Computed values

| formula | space group | system | theory | remark | result |
|---|---|---|---|---|---|
| reaction Ir(EtCp)(chd)* + O* → Ir(EtCp)* + cyclo[CH(O)CHCH2CH2CHCH]* on Ir(211) precovered with 7.7 O per nm² | - | 1.82 nm² cell, chd: 1,3-cyclohexadiene | harmonic transition-state theory on optB88-vdW//rev-vdW-DF2 | the same calculation in rev-vdW-DF2 missed its lab check on clean surfaces' barriers; an adsorbate's ring lies on the surface, and has nearly left its metal; the barrier may be too high, as the path starts above the reactants' lowest state; the path may rise further; only an estimate, as no saddle converged; may be too fast, as any rise to the separated fragments isn't counted; further bonds break past the saddle | log10 of the forward rate constant in s⁻¹ (200 °C, per site at unit coverages) -11.3; log10 of the forward rate constant in s⁻¹ (300 °C, per site at unit coverages) -6.5; log10 of the forward rate constant in s⁻¹ (400 °C, per site at unit coverages) -3.1 |
| amorphous In-Ga-O with In:Ga = 1:1 | - | 36 Ga atoms, defect-free, quenched sample 7 | HSE06 on r2SCAN geometries | such values missed their lab check; a learned potential made the glass | mean size of the quadrupole coupling C_Q of ⁷¹Ga (over all) 17.7 MHz; mean size of the quadrupole coupling C_Q of ⁷¹Ga (over the 25 bonded to 4 O) 17.2 MHz; mean size of the quadrupole coupling C_Q of ⁷¹Ga (over the 11 bonded to 5 O) 18.8 MHz |
| glassy Zr₂Al₂O₇ | - | reaction Zr-O + HBr → Zr-Br + H-O of one molecule with one Zr-O bond, at one 2.15 Å bond picked for a low transition state, with the attacked Zr bonded to 7 O, and the leaving O to 2 Al and 1 Zr at angles of 103° and 129° to the bond, in the product | r2SCAN+rVV10 | a learned potential made the glass; other bonds change too; the molecule splits at another bond first; the attacked bond doesn't fully break | Bader charge of the attacked Zr 2.63 e; Bader charge of the leaving O -1.51 e; Bader charge of the molecule's Br -0.75 e; Bader charge of the transferred H 0.65 e |
| TaB2 | P6/mmm | interstitial Ga | r2SCAN meta-GGA | not checked against measurements; the ideal crystal is unstable in this method; it pushes an atom of B off its site | solution energy (against bulk Ga) 8.48 eV |
| sapphire (Al₂O₃) | - | defect pair of a Hf-for-Al substitution and a Hf-for-Al substitution (Hf_{Al}–Hf_{Al}), charge 0, spin 1, about Ci symmetry, nucleus: Al with 6 O at 1.83 to 1.99 Å, 2.9 Å from the atom with the most spin, mean of 2 alike | r2SCAN on HSE06 geometries | the ground state is unsure; the isotropic part lacks core polarization | isotropic ²⁷Al hyperfine coupling a 4.32 MHz; axial ²⁷Al hyperfine coupling b (A∥ = a + 2b) 0.36 MHz |
| Be-doped Ge (Fd-3m, 3.4×10²⁰ cm⁻³, 0.781 at.% substitutional Be) | - | periodic array of neutral dopants, at the undoped r2SCAN lattice, no spin-orbit coupling, conduction band edge taken at L | TASK on r2SCAN geometries | not checked against measurements | Fermi level below the valence band edge 0.345 eV; Fermi level below the conduction band edge 1.086 eV |
| tellurium at the coincidence-lattice interface of copper (111) with the (0001) face of β-phase Si₃N₄ | - | one solute atom per 0.50 nm², matched at 9:1 surface cells, rotated by 0°, Si3N4 strained by -0.3% and -0.3% | r2SCAN meta-GGA | this method missed its lab check; an idealized interface, with no sites tried inside the Si3N4; the conductor would break within itself first; the fracture surfaces are metastable; holds only for this coverage, as the guest rebuilds the face; includes a transfer of charge that parted faces wouldn't have | Rice-Wang change in the work of separation per solute atom (negative if embrittling) (solute on the Si3N4 fracture surface) -1.11 eV; change in the work of separation per area (solute on the Si3N4 fracture surface) -0.36 J/m² |
| amorphous In-Ga-Zn oxide (In:Ga:Zn = 3:1:1) | - | O atom (bonded to 2 In, 1 Ga and 1 Zn; 3.06 Å from the defect) at interstitial H (charge -1; as a hydroxyl; nearest metals Zn at 2.3 Å, In at 2.5 Å, Zn at 2.5 Å, In at 2.7 Å and In at 3.0 Å) | r2SCAN meta-GGA | such values missed their lab check; a learned potential made the glass; metals trap two of the electrons, and in HSE06 such forms are almost never as stable as charge +1 | quadrupole coupling C_Q of ¹⁷O 2.67 MHz; field-gradient asymmetry η 0.62 |
| polar orthorhombic Hf₀.₇₅Zr₀.₂₅O₂ with Ti substituting for 6.25% of the cations | - | stress-free, one quasi-random Hf23Zr7Ti2O64 cell, uniform polarization reversal through the tetragonal structure | r2SCAN+rVV10 | - | mean travel of the anions relative to the cations 0.568 Å; effective charge of an anion over its travel -1.96 e |
| amorphous Ga-Zn-O with Ga:Zn = 5:1 | - | O atom (bonded to 2 Ga and 1 Zn; 2.85 Å from the defect) at an O vacancy holding two H (charge +2; as one H on metal and a hydroxyl; the missing O was bonded to 3 Ga; nearest metals Ga at 1.6 Å, Ga at 2.6 Å, Ga at 3.0 Å, Ga at 3.3 Å and Ga at 3.3 Å) | LAK on r2SCAN geometries | such values missed their lab check; a learned potential made the glass | quadrupole coupling C_Q of ¹⁷O -5.44 MHz |
| amorphous In-Ga-Zn oxide (In:Ga:Zn = 2:1:3) | - | O atom (bonded to 4 Zn; 2.46 Å from the defect) at an O vacancy holding one H (charge -1; as H on metal; the missing O was bonded to 2 In and 2 Zn; nearest metals In at 1.4 Å, In at 2.3 Å, Zn at 2.4 Å, Zn at 3.1 Å and Zn at 3.1 Å) | HSE06 on r2SCAN geometries | such values missed their lab check; a learned potential made the glass; it may ionize in a larger cell; metals trap two of the electrons, and in HSE06 such forms are almost never as stable as charge +1 | quadrupole coupling C_Q of ¹⁷O 2.86 MHz |
| alpha-quartz SiO₂ | - | defect pair of a K interstitial defect and a Ge-for-Si substitution (Kᵢ–Ge_{Si}), charge 0, spin 1/2, about C1 symmetry, nucleus: Si with 4 O at 1.60 to 1.65 Å, 3.3 Å from the atom with the most spin | DD-PBE0 on HSE06 geometries | this charge is never the stable one; the isotropic part lacks core polarization | isotropic ²⁹Si hyperfine coupling a -3.64 MHz; axial ²⁹Si hyperfine coupling b (A∥ = a + 2b) -0.60 MHz |
| initially bare hexagonal La2O3(0001), after replacing 1.7 O per nm² by 2 F each | - | 1.20 nm² cell | RPBE//r2SCAN+rVV10 | - | shift of the vacuum level from the unmodified surface (against the potential deep in the slab) 0.22 eV |
| amorphous In-Zn-O with In:Zn = 2:1 | - | O atom (neighbours In at 2.08 Å (which has 5 O), In at 2.18 Å (5 O), In at 2.24 Å (6 O), In at 2.53 Å (6 O); 1.98 Å from the defect) at an O vacancy (charge +2; the missing O was bonded to 3 In; nearest metals In at 2.0 Å, In at 2.0 Å, In at 2.2 Å, In at 3.4 Å and In at 3.4 Å) | r2SCAN meta-GGA | not checked against measurements; a learned potential made the glass; without the cell's charged background, about 0.2 eV higher per unit of positive charge; with the core hole its sign may differ | initial-state O 1s binding-energy shift (relative to its element's mean in the defect-free film) 0.30 eV; initial-state O 1s binding-energy shift (relative to the same atom without the defect) 0.51 eV |
| HF₂⁻ attack in water that cleaves the Ge–O bond of Ge(OH)₃-OSiH₃ (a molecular model of SiGe oxide) | - | 1 further explicit water, etchant at 1 mol/L, associative path | B3LYP-D4/C-PCM | this method missed its lab check; with so few waters the barrier may be far off | Gibbs energy rise at 25 °C (between the two points that set ωB97M-V's barrier) 33.0 kJ/mol |
| beta-SiC | - | Ir-for-Si substitution (Ir_{Si}), 3C polytype, charge 0, spin 1/2, about Cs symmetry, nucleus: Si with 4 C at 1.88 to 1.91 Å, 3.1 Å from the atom with the most spin | r2SCAN on HSE06 geometries | probably depends on the cell's size; the isotropic part lacks core polarization | isotropic ²⁹Si hyperfine coupling a -7.87 MHz; axial ²⁹Si hyperfine coupling b (A∥ = a + 2b) -0.64 MHz |
| a-In–Ga–Zn–O with cation ratio In:Ga:Zn = 2:1:2 | - | In atom (bonded to 6 O; 3.56 Å from the defect) at an O vacancy holding one H (charge -1; as H on metal; the missing O was bonded to 2 In and 1 Ga; nearest metals Ga at 1.6 Å, In at 1.6 Å, In at 2.8 Å, Ga at 3.2 Å and Zn at 3.5 Å) | LAK on r2SCAN geometries | such values missed their lab check, which had only other elements; a learned potential made the glass; it may ionize in a larger cell; metals trap two of the electrons, and in HSE06 such forms are almost never as stable as charge +1 | quadrupole coupling C_Q of ¹¹⁵In 203 MHz |
| aqueous oxidation of the Ge-Ge bond of GeH2-Ge on an edge of a ten-atom cage cut from germanium and capped with H, as on a (100) face (a cluster model of germanium) by H2O2 | - | 3 further explicit waters, etchant at 1 mol/L, one-step oxidation | r2SCAN-D4/SMD//B3LYP-D4 | this method missed its lab check; the change with temperature is unreliable; B3LYP-D4 and ωB97M-V disagree, so the saddle may be misplaced; ωB97M-V's barriers for Ge and SiGe are far above those from measured etch rates | log10 of the Eyring rate per bond in s⁻¹ (80 °C, 1 mol/L of etchant) -4.1 |
| 3-layer stack of α-In2Se3-type Ga2Se3 (fourfold side down) in AbBcA BcCaB CaAbC stacking | - | sites lettered from the bottom, anions in capitals | DFT-LDA | not checked against measurements; rough, as the gap is nearly or fully closed | valence band maximum relative to the vacuum above -6.175 eV; conduction band minimum relative to the vacuum above -6.206 eV |
| zincblende Si₀.₅Ge₀.₅ | - | defect pair of an O interstitial defect and a P-for-Ge substitution (Oᵢ–P_{Ge}), an ordered alloy, charge +1, Cs symmetry, local vibrational mode: the 2nd highest of 7 | PBEsol at r2SCAN's lattice | - | harmonic wavenumber (64-site cell, one k-point) 489 cm-1 |
| zinc blende AlN with B on 4.17% of the cation sites and Gd on 4.17% of the cation sites | - | stress-free, one quasi-random Al44B2Gd2N48 cell | r2SCAN+rVV10 | - | mean Bader charge of Al 2.49 e; mean Bader charge of Gd 1.84 e; mean Bader charge of B 2.15 e; mean Bader charge of N -2.45 e |
| gas-phase formation of ScH₂Cl and AlH₂Cl from ScHCl₂ and AlH₃ via ligand exchange | - | - | ωB97X-D3(BJ) | - | reaction entropy at 298 K and 1 bar 11.1 J/(mol K); zero-point contribution to the reaction enthalpy -1.4 kJ/mol |
| the aqueous cleavage of the Si-N bond of Si(OH)3-NHSiH3 (a cluster model of silicon nitride) by HF | - | 6 further explicit waters, etchant at 1 mol/L, associative path | r2SCAN-D4/SMD//B3LYP-D4 | this method missed its lab check; ωB97M-V's Si-N barriers are far below those from measured etch rates | Gibbs energy barrier at 25 °C (largest rise from the reactants or any minimum reached first) 41.2 kJ/mol; log10 of the Eyring rate per bond in s⁻¹ (25 °C, 1 mol/L of etchant) 5.6 |
| Hf | P6₃/mmc | vanadium diffusion by exchange with a vacancy, on Hf's site, paired with a vacancy of Hf | optB86b-vdW on r2SCAN geometries | not checked against measurements | migration barrier (within the (001) plane) 0.76 eV; upper bound on the migration barrier (in all three dimensions) 0.79 eV; top of the highest hop in which the guest moves (above the lowest guest-vacancy pair) 0.76 eV; solute-vacancy binding energy (positive if they attract) 0.06 eV |
| α-quartz GeO2 | P3121 | N on O's site, net spin 2 μB at charge +1 and 1 μB at charge 0 | HISS | the same atoms are lower as another defect; such values missed their lab check | emission width at 0 K (electron capture at charge +1) 0.62 eV |
| Si–O bond rupture in Si(OH)₃-OH on reaction with HF in aqueous medium | - | 6 further explicit waters, etchant at 1 mol/L, associative path | ωB97M-V/C-PCM//B3LYP-D4 | this method missed its lab check; the change with temperature is unreliable | log10 of the Eyring rate per bond in s⁻¹ (80 °C, 1 mol/L of etchant) 1.8 |
| bare Cu2O(111) | - | surface O atom (bonded to 3 Cu, and to Zn of the adsorbate; 0.3 Å below the adsorbate-free surface's top heavy atom) beside reacted ZnEt2 (split into C2H5Zn (on Cu and O) and C2H5O (with O from the slab, with no bond to the surface)), coverage 0.81 per nm² | r2SCAN on r2SCAN+rVV10 geometries | another termination may be more stable; the surface is metastable, as it has a lower form; includes a rearrangement of the slab; other products may be lower | Bader charge of O (ground state) -1.14 e; Bader charge of O (with the core hole, counting its charge) -0.77 e |
| second transition state in the aqueous oxidation of the Si-H bond of Si(OSiH3)2(SiH3)-H (a cluster model of silicon's native oxide) by peracetic acid with HF | - | 3 further explicit waters, etchant at 1 mol/L, its parts already together, multistep oxidation; at this point: H-O forms, Si-H breaks, O-O breaks and 2 H transfers | ωB97M-V/SMD//B3LYP-D4 | - | Si-H Wiberg bond order (bond to the leaving group) 0.59; intrinsic atomic orbital charge on the central Si 1.27 e; intrinsic atomic orbital charge on the leaving H -0.21 e |
| Pd₂Si | P6̄2m | migration of the Nb interstitial | RPBE on r2SCAN geometries | not checked against measurements; a lower, disordered structure isn't counted | migration barrier (along [001]) 2.03 eV; migration barrier (in all three dimensions) 3.00 eV; solution energy at the highest saddle (against bulk Nb) 3.28 eV |
| amorphous In-Ga-Zn oxide (In:Ga:Zn = 5:1:6) | - | O atom (bonded to 3 In and 1 Zn; 3.75 Å from the defect) at interstitial H (charge +1; as a hydroxyl; nearest metals In at 2.6 Å, In at 2.7 Å, In at 2.7 Å, Zn at 2.9 Å and Ga at 2.9 Å) | r2SCAN meta-GGA | not checked against measurements; a learned potential made the glass; includes a lasting rearrangement of the glass; without the cell's charged background, about 0.2 eV higher per unit of positive charge; with the core hole its sign may differ | initial-state O 1s binding-energy shift (relative to its element's mean in the defect-free film) -0.18 eV; initial-state O 1s binding-energy shift (relative to the same atom without the defect) 0.14 eV |
| Ti substituting for Co at the Σ5 (310)[001] symmetric tilt grain boundary in fluorite CoSi2 | - | one solute atom per 0.89 nm² | RPBE | not checked against measurements; a lower, rearranged form isn't counted; the solute relaxes over 1 Å off that site | segregation energy from its most stable form, off the lattice sites beside an empty Co site, in bulk CoSi2 (negative if bound) (most stable site) -1.77 eV |
| an O vacancy holding one H in amorphous Sn-Zn oxide (Sn:Zn = 2:1) | - | mean over sites | r2SCAN meta-GGA | a learned potential made the glass; not checked against measurements | lowest single-hop barrier (charge +1, H moves among the metals) 1.85 eV |